Simulation summary

At the HISS level, a Si vacancy near the interface of SiO2 on the polar faces of 4H-SiC (1.3 Å into the 4H-SiC from interface 2, the C face, (000-1), of 4H-SiC against SiO2, at a site bonded to 4 C) (remark: one site in one model; one charge is only metastable; the defect moves or rebonds away from this site; the same calculation in HSE06 missed its lab check) shows a transition level above valence band of 4H-SiC (-1/-2) of 3.97 eV.